Formula  Symmetry  System  Functional  Remark  Result
bixbyite In2O3  -  C on the O site complexed with W on the In site (CO–WIn), +1 charge state, on the indium site with 6 oxygen neighbors between 2.13 and 2.23 Å  DFT-r2SCAN  -  Bader effective charge of an individual O atom at a distance of 2.2 Å from the defect center -1.24 e; Bader effective charge of an individual O atom at a distance of 2.3 Å from the defect center -1.23 e; O Bader charge averaged over 2 atoms located 2.4 Å from the center of the defect -1.27 e; Bader effective charge of an individual In atom at a distance of 2.7 Å from the defect center 1.86 e; Bader effective charge of an individual In atom at a distance of 2.9 Å from the defect center 1.85 e; Bader effective charge of an individual In atom at a distance of 3.0 Å from the defect center 1.84 e
TiN(001)/amorphous Al2O3/TiN(001)  -  added O atom (bonded to 2 Al at 1.86 to 1.91 Å and 1 Ti at 1.97 Å; 1.9 Å into the amorphous Al2O3 from the electrode's outer plane) at interstitial O (1.9 Å into the amorphous Al2O3 from the electrode's outer plane) in a stack  DFT-r2SCAN  one small model of the interface; the stack has a lower, rebuilt form; includes a wider rearrangement of the stack  ground-state QTAIM charge of O -1.56 e; occupancy gain of the atom carrying the core hole (states within about ±1 eV of E_F) -0.01
aminated m-HfO2(001) surface with bridging NH2 and bridging OH coverages of 3.8 and 3.8 nm⁻², respectively  -  surface O atom (bonded to Hf, and to Mo of the adsorbate; 0.7 Å above the adsorbate-free surface's top heavy atom) beside reacted MoF6 (split into F5Mo (on O) and F (on Hf)), adsorbate coverage of 0.95 per nm²  r2SCAN on r2SCAN+rVV10 geometries  the surface is metastable, as it has a lower form; other products may be lower  ground-state QTAIM charge of O -0.94 e
bare hexagonal La2O3(0001) surface  -  surface O atom (bonded to 3 La, and to Si of the adsorbate; 0.7 Å above the adsorbate-free surface's top heavy atom; one of 2 alike) beside reacted Si2Cl6 (split into Cl4Si2 (on La and O) and 2 × Cl (on La)), adsorbate coverage of 0.83 per nm²  r2SCAN on r2SCAN+rVV10 geometries  other products may be lower  ground-state QTAIM charge of O -1.55 e; max–min spread in initial-state O 1s chemical shifts among like atoms 0.12 eV
Si0.5Ge0.5(100)(2×1) surface with one chlorine atom bonded to each end of every dimer  -  O atom (in O3Ru; bonded to Ru, and to 2 Si of the surface) of reacted RuO4 (split into O2Ru (on Ge and Si), O (on Ge and Si) and O (on Si)), adsorbate coverage of 0.82 per nm²  r2SCAN on r2SCAN+rVV10 geometries  one random arrangement of the alloy; other products may be lower  ground-state QTAIM charge of O -1.59 e; Bader charge of O with the core hole (hole charge included) -0.98 e; number of electrons gained by the adsorbate on core-hole formation from Bader analysis, which overestimates the charge transfer 0.35
α-cristobalite SiO2(101) with 4.9 single silanols per nm²  -  surface O atom (bonded to Si, and to Ga of the adsorbate; 0.4 Å below the adsorbate-free surface's top heavy atom) beside the adsorbed product of the step O-GaMe2* + NH3 → O-GaMe(NH2)* + CH4 (earlier: GaMe3 binds at O-H and loses Me as CH4), coverage 0.61 per nm²  r2SCAN on r2SCAN+rVV10 geometries  the product may have lower forms  ground-state QTAIM charge of O -1.50 e; Bader charge of O with the core hole (hole charge included) -0.85 e
clean m-ZrO2(-111)  -  surface O atom (bonded to 2 Zr, and to Ti of the adsorbate; level with the adsorbate-free surface's top heavy atom; one of 2 alike) beside the adsorbed product of the step TiCl3* → TiCl2* + Cl* (earlier: TiCl4 dissociates at its bond to Cl), adsorbate coverage of 0.75 per nm²  r2SCAN on r2SCAN+rVV10 geometries  the product may have lower forms  ground-state QTAIM charge of O -1.22 e; Bader charge of O with the core hole (hole charge included) -0.78 e; max–min spread in initial-state O 1s chemical shifts among like atoms 0.08 eV
α-Al2O3  R-3c  Cl on O's site next to Zn on Al's site, charge 0  DFT-r2SCAN  -  O Bader charge averaged over 2 atoms located 2.1 Å from the center of the defect -1.58 e; Bader effective charge of an individual O atom at a distance of 2.2 Å from the defect center -1.63 e; Bader effective charge of an individual O atom at a distance of 2.3 Å from the defect center -1.64 e; Al Bader charge averaged over 2 atoms located 2.4 Å from the center of the defect 2.50 e; Bader effective charge of an individual O atom at a distance of 2.8 Å from the defect center -1.67 e; Bader effective charge of an individual O atom at a distance of 2.9 Å from the defect center -1.57 e
ZnO(0001) (wurtzite, hydroxylated, 5.6 bridging OH/nm²)  -  O atom (bonded to C, and to Zn of the surface; O-C 1.30 Å, O-surface Zn 2.07 Å) of intact adsorbed Mo(CO)6, adsorbate coverage of 0.92 per nm²  r2SCAN on r2SCAN+rVV10 geometries  the slab has an unscreened polarization field; a bond of the surface opens  ground-state QTAIM charge of O -1.29 e; Bader charge of O with the core hole (hole charge included) -0.79 e; number of electrons gained by the adsorbate on core-hole formation from Bader analysis, which overestimates the charge transfer 0.28
cubic Y2O3  Ia-3, no. 206  Hf on the Y site complexed with Zr on the Y site (HfY–ZrY), 0 charge state, on the yttrium site with 6 oxygen neighbors between 2.25 and 2.33 Å  DFT-r2SCAN  -  Bader effective charge of an individual O atom at a distance of 3.9 Å from the defect center -1.43 e; Bader effective charge of an individual O atom at a distance of 4.2 Å from the defect center -1.43 e; Bader effective charge of an individual O atom at a distance of 4.3 Å from the defect center -1.45 e; Bader effective charge of an individual Y atom at a distance of 4.9 Å from the defect center 2.21 e; Bader effective charge of an individual Y atom at a distance of 5.0 Å from the defect center 2.20 e
orthorhombic Hf0.5Zr0.5O2 sandwiched between W(001) electrodes  -  O atom (bonded to 1 Hf at 2.06 Å, 2 Zr at 2.20 to 2.21 Å and 1 La at 2.59 Å; bonded to the added La; 3.7 Å into the orthorhombic Hf0.5Zr0.5O2 from the electrode's outer plane that the polarization points towards) at La on Hf's site (2.4 Å into the orthorhombic Hf0.5Zr0.5O2 from the electrode's outer plane that the polarization points towards) in a stack  DFT-r2SCAN  one small model of the interface  ground-state QTAIM charge of O -1.36 e; occupancy gain of the atom carrying the core hole (states within about ±1 eV of E_F) 0.00
sandwich of non-crystalline Al2O3 between tungsten (110) slabs enriched in oxygen by 6.2 atoms per nm²  -  added O atom (bonded to 3 W at 2.06 to 2.17 Å and 1 Al at 2.17 Å; 1.4 Å outside the electrode's outer plane) at interstitial O (1.4 Å outside the electrode's outer plane) in a stack  DFT-r2SCAN  one small model of the interface; the stack has a lower, rebuilt form  ground-state QTAIM charge of O -1.25 e
TiTaN2  I41/amd  O migration by the interstitial mechanism, on the way O takes a site of N and pushes that atom out, at the highest saddle for diffusion in three dimensions, O next to 2 Ti and 2 Ta and 2 N, host N displaced off the lattice sites  DFT-r2SCAN  the real crystal is probably full of vacancies, unlike this ideal one  QTAIM atomic charge q(O) -1.25 e; oxygen atomic volume V from Bader partitioning 8.1 Å^3
silicon (100) surface (2×1) whose dimers each carry one hydrogen atom and one OH group, with all the groups on the same side of the row  -  surface O atom (bonded to 2 Si; 0.9 Å below the adsorbate-free surface's top heavy atom) beside reacted GeCl4 (split into Cl3Ge (on Si) and Cl (on Si)), adsorbate coverage of 0.85 per nm²  r2SCAN on r2SCAN+rVV10 geometries  the surface is metastable, as it has a lower form; includes a rearrangement of the slab; other products may be lower  ground-state QTAIM charge of O -1.63 e; Bader charge of O with the core hole (hole charge included) -0.95 e
monoclinic Ga2O3  -  Li on the Ga site complexed with a H interstitial (Li_Ga–H_i), charge -1, on the Ga site with 4 O at 1.84 to 1.87 Å, atom: O with 2 Ga at 1.78 to 1.84 Å and 1 Li at 1.82 Å, 1.8 Å from the defect  DFT-r2SCAN  -  O Bader charge q (ground state) -1.32 e; change in O Bader charge relative to the perfect crystal -0.02 e